{"compound": "amorphous SiBCN with 8 at.% H (Si28B24N54C8H10 model)", "system": "reaction B-N + NH3 → B-NH2 + H-N of one molecule with one B-N bond, at one 1.45 Å bond picked as typical, with the attacked B bonded to 2 N and 1 C, and the leaving N to 1 B and 2 Si at angles of 104° and 116° to the bond, before the molecule comes", "method": "r2SCAN+rVV10", "remark": "the glass is a bond-switching model", "partial charge of the attacked boron from Bader analysis [e]": 2.12, "net atomic charge of the leaving N from Bader analysis [e]": -2.31}